With PET-OMAD-S (machine-learned potential), we obtain for Ca3Hg3As2P in P-62m, no. 189 (remark: doubtful: the cell and its end members may not have kept one structure) an excess enthalpy over a mechanical mixture of P-62m CaHgAs and P-62m CaHgP of 0.096 meV atom⁻¹.